Computed values

formula; space group; case; method; work function φ [eV]
PdAuSn8; #21; (100) surface plane, 13.2 Å film; PBEsol; 4.23